Task: estimate the SevenNet-0+D3(BJ) (machine-learned potential) result for two-layer pseudowollastonite (CaSiO3).
Answer: E_form -3.12 eV/atom
In the lab, it shows a formation enthalpy of -1627.6 kJ/mol (pseudowollastonite, 298.15 K).